DFT results

| compound | case | method | remark | result |
|---|---|---|---|---|
| Si(100)-(2×1) with the dangling bond of each dimer atom saturated by H | band of the bend of SiH bonded to three Si (2 modes per cell) at the reacting site after the step Si-H* + HfCp(NMe2)3 → Si-Hf(C5H5)(NMe2)2* + HNMe2, 1.2 nm² cell | GGA-PBEsol | not checked against measurements; the product may have lower forms; rough, from few k-points | absolute IR intensity A per cell (E ∥ surface, both directions summed) 580 km/mol |
| OH-terminated α-cristobalite SiO2(101) with 4.9 single Si-OH groups per nm² | band of the bend of OH bonded to Si (the lower in wavenumber of 2 such; 2 modes per cell) at the reacting site after the step O-HfCl3* + N2H4 → O-HfCl2(NHNH2)* + HCl (earlier: HfCl4 binds at O-H and loses Cl as HCl), 1.6 nm² cell | GGA-PBEsol | not checked against measurements; the product may have lower forms; less sure, as it couples to atoms that were held; rough, from few k-points | absolute IR intensity A per cell (E ∥ surface, both directions summed) 190 km/mol |
| hydroxylated α-Al2O3(0001) surface with 15.3 bridging OH groups per nm² | band of the symmetric Si-C stretch of CH3 bonded to Si (one mode per cell) at the reacting site after the step O-H* + SiMe3(NMe2) → O-SiMe3* + HNMe2, 1.4 nm² cell | rev-vdW-DF2 | not checked against measurements; the product may have lower forms | infrared intensity per cell for polarization perpendicular to the surface 1.8 km/mol |
| bare AlN(10-10) | band of the rock of CH3 bonded to N (mixed with the umbrella of CH3 bonded to Si; the highest in wavenumber of 4 such; one mode per cell) at the reacting site after the step SiMe3(NMe2) → SiMe3* + NMe2*, 0.9 nm² cell | rev-vdW-DF2 | not checked against measurements; the product may have lower forms | infrared intensity per cell for polarization perpendicular to the surface 15 km/mol |
| hydrogen-covered germanium (111) | band of the scissor of AsH2 bonded to Ge (one mode per cell) at the reacting site after the step AsH3(g) + H* → AsH2* + H2(g) (at a surface Ge atom), 1.2 nm² cell | rev-vdW-DF2 | not checked against measurements; the product may have lower forms | infrared intensity per cell for polarization perpendicular to the surface 0.4 km/mol |
| uncovered (0001) face of ruthenium | band of the rock of CH3 bonded to Ru and Si (the 2nd highest in wavenumber of 3 such; one mode per cell) at the reacting site before the step Cl* + SiMe3* → SiMe3Cl (earlier: SiMe3Cl dissociates at its bond to Cl), 1.0 nm² cell | GGA-PBEsol | not checked against measurements | infrared intensity per cell for polarization perpendicular to the surface 0.1 km/mol |
| otherwise H-covered 3C-SiC(001)-2×1 | band of the Si-H stretch of SiH bonded to two C and Si (one mode per cell) at the reacting site before the step C2H2(g) → C2H2* (at the two atoms of one dimer (bare Si and bare Si)), 1.5 nm² cell | GGA-PBEsol | not checked against measurements; rough, from few k-points | absolute IR intensity A per cell (E ∥ surface, both directions summed) 48 km/mol |
| (-111) facet of monoclinic HfO2 hydroxylated to 2.3 terminal and 2.3 bridging OH sites per nm² | band of the Hf-O stretch of OH bonded to Hf (one mode per cell) at the reacting site after the step O-H* + HfI4 → O-HfI3* + HI, 1.3 nm² cell | r²SCAN+rVV10 | not checked against measurements; the product may have lower forms | infrared intensity per cell for polarization perpendicular to the surface 23 km/mol |